Simulation summary

* MoSeTe (No. 58), isolated sheet, number of layers: 2: HSEsol ionization potential 5.38 eV